clean molybdenum (110) surface, reaction CCTBA → CO* + C11H10Co2O5* (dissociative adsorption), 1.12 nm² cell by RPBE//r²SCAN+rVV10 (remark: r2SCAN+rVV10 missed its lab check on barriers; a lower path may exist; the saddle may be that of another motion) → barrier height referenced to the adsorbed state 0.34 eV, apparent activation energy (TS relative to the separated reactants) -1.77 eV, reverse barrier 0.13 eV
Si–N bond-breaking reaction between OH⁻ and a cluster mimicking silicon nitride (Si(OH)$_3$-NHSiH$_3$) under aqueous conditions, no further explicit waters, etchant at 1 mol/L, associative path by LC-ωPBE-D3(BJ)/SMD//B3LYP-D4 (remark: this method missed its lab check; with so few waters the barrier may be far off; ωB97M-V's Si-N barriers are far below those from measured etch rates) → Δ‡G at 25 °C (greatest increase from the reactants or any preceding local minimum) 78.4 kJ mol⁻¹, common logarithm of the transition-state theory (TST) rate per bond per second in 1 molar etchant at 25 °C -0.9
H$_2$O* → OH* + H* on Ru(0001) precovered with 1.3 cod nm⁻², 1.59 nm² cell, cod: 1,5-cyclooctadiene by RPBE//rev-vdW-DF2 (remark: not checked against measurements) → reaction energy relative to isolated adsorbed species, without coadsorbate interactions -0.28 eV
OH-covered SiO$_2$ (0001) surface (α-quartz model) with 9.7 silanediol-type hydroxyls per nm², counted as OH, etch step (*O)2Si(OH)2 + HCl(g) + H2O(g) → (*O)2SiCl(OH) + H2O(g) + H2O(g) (HCl replacing OH, with H2O as the proton's relay), 1.44 nm² cell by ωB97M-V//r²SCAN+rVV10 with a CCSD(T) cluster correction (remark: r2SCAN+rVV10 missed its lab check on barriers; a higher saddle may lie on the way; the saddle covers only a later part of the step) → E(TS) − E(adsorbed state) 1.03 eV, energy of the transition state relative to the isolated reactants 0.44 eV, maximum energy climb along the path through desorption, from any state to a later one 1.11 eV
non-crystalline In–Ga–Zn oxide with [In]:[Ga]:[Zn] = 2:1:3, O atom (bonded to 3 In and 1 Zn; 3.04 Å from the defect) at an O vacancy holding two H (charge 0; as two H on metals; the missing O was bonded to 2 In and 2 Zn; nearest metals In at 2.2 Å, In at 2.2 Å, Zn at 2.4 Å, Zn at 3.1 Å and Zn at 3.1 Å) by r2SCAN (remark: not checked against measurements; a learned potential made the glass; with the core hole its sign may differ) → initial-state O 1s core-level binding energy shift relative to the O average in the defect-free film -0.11 eV, ΔE$_B$(O 1s, initial state) with respect to the same site in the defect-free cell -0.05 eV
aqueous Si(SiH$_3$)$_3$-H + HF$_2$⁻ reaction (Si-H cleavage, Si cluster model), 4 further explicit waters, etchant at 1 mol/L, associative path by PBE0-D3(BJ)/SMD//B3LYP-D4 (remark: this method missed its lab check) → Δ‡G at 25 °C (greatest increase from the reactants or any preceding local minimum) 88.7 kJ mol⁻¹, common logarithm of the transition-state theory (TST) rate per bond per second in 1 molar etchant at 25 °C -2.8
ordered In$_{0.125}$Al$_{0.875}$N [#8], Ba$_{\mathrm{Al}}$, an ordered alloy, on the 2a site with 4 N neighbours at a mean 1.91 Å by DD-RSH-CAM (remark: this method missed its lab check on levels) → PL FWHM (300 K, electron capture, initial charge 0) 0.57 eV
amorphous In-Ga-Zn oxide (In:Ga:Zn = 1:3:2), In atom (bonded to 6 O; to 5 O without the defect; 2.49 Å from the defect) at interstitial H (charge +1; as a hydroxyl; nearest metals Ga at 2.4 Å, In at 2.5 Å, In at 2.5 Å, Zn at 2.7 Å and Ga at 2.9 Å) by r2SCAN (remark: not checked against measurements; a learned potential made the glass; without the cell's charged background, about 0.2 eV higher per unit of positive charge; with the core hole its sign may differ) → initial-state In 1s core-level binding energy shift relative to the In average in the defect-free film 0.37 eV, ΔE$_B$(In 1s, initial state) with respect to the same site in the defect-free cell 0.01 eV
cubic GaAs, Ga$_{\mathrm{As}}$-Te$_{\mathrm{As}}$ associate, charge 0, spin 1/2, about Cs symmetry, nucleus: As with 4 Ga at 2.46 to 2.47 Å, 3.99 Å from the atom with the most spin by r²SCAN on HSE06 geometries → C$_Q$(⁷⁵As) 18.2 MHz, N↑ − N↓ in the atom's Voronoi cell 0.062 electrons
α-SnO, Ta$_{\mathrm{i}}$ by HSE06 (remark: an unsure finite-size correction; a lower state may be missing; spin-orbit coupling matters here, and is left out; less sure for a partly filled d or f shell; a charge may not be stable; this method missed its lab check) → transition level ε(3+/2+) measured from the VBM 0.06 eV, transition level ε(3+/2+) measured down from the CBM 0.28 eV, transition level ε(2+/+) measured down from the CBM 0.12 eV, transition level ε(+/0) measured down from the CBM 0.09 eV
alpha-Al$_2$O$_3$, Ca$_{\mathrm{Al}}$-N$_{\mathrm{O}}$ associate, charge +1, spin 1/2, about C1 symmetry, nucleus: O with 4 Al at 1.82 to 2.02 Å, 2.71 Å from the atom with the most spin by r²SCAN on HSE06 geometries (remark: this charge is never the stable one) → oxygen-17 quadrupole coupling constant (QCC) 2.62 MHz, N↑ − N↓ in the atom's Voronoi cell 0.024 electrons
hafnon (HfSiO$_4$), P$_{\mathrm{Si}}$-V$_{\mathrm{O}}$ associate, charge 0, spin 1/2, about Cs symmetry, nucleus: O with 1 P at 1.61 Å and 2 Hf at 2.25 to 2.31 Å, 2.25 Å from the atom with the most spin by DD-PBE0 on HSE06 geometries (remark: this charge is never the stable one) → ¹⁷O isotropic hyperfine coupling constant 8.23 MHz, anisotropic ¹⁷O hyperfine coupling constant b (A∥ = a + 2b) 0.53 MHz, oxygen-17 quadrupole coupling constant (QCC) -5.07 MHz, N↑ − N↓ in the atom's Voronoi cell 0.004 electrons